Formula; System; Functional; Remark; Core-level Zn 2p binding-energy shift (relative to its element's mean in the defect-free film) [eV]
amorphous InGaZnO4; "Zn atom (with a share of the trapped electrons; neighbours O at 1.97, 2.04 and 2.05 Å; nearest metal Ga at 2.50 Å; 4.31 Å from the defect) at interstitial H (charge -1; as a hydroxyl; nearest metals Ga at 2.2 Å, Zn at 2.3 Å, Ga at 2.7 Å, Ga at 2.7 Å and In at 3.0 Å)"; HSE06 ΔSCF on r²SCAN geometries; "not checked against measurements; a learned potential made the glass; metals trap two of the electrons, and in HSE06 such forms are almost never as stable as charge +1; without the cell's charged background, about 0.2 eV higher per unit of positive charge"; 0.07